TaNbC2 (P4/mmm)
functional: BLYP
N(E) within ~0.4 eV of E_F: 0.364 states/eV per atom